Calculated properties

compound & case & method & remark & net Al growth per cycle (100 °C) [atoms/nm²] & net Ru growth per cycle (100 °C) [atoms/nm²] \\
\hline
Ru(CO)$_5$/AlH$_3$(N(CH$_3$)$_3$) thermal ALD process for RuAl on Al-terminated RuAl(100) & doses: 10 Pa for 2 s then 100 Pa for 10 s, with 5 s purges & a mean-field microkinetic model on optB88-vdW//rev-vdW-DF2 (worse than guessing on published processes) & this model missed its lab check; growth from the precursor alone may be false; the model has no sink for the precursor's carbon, so any that stays limits growth; some by-products' volatility is assumed; no growth of RuAl, with solid C favoured; that may be false, as this functional puts deposition too far uphill; not yet steady & 0.0072 & 0.00 \\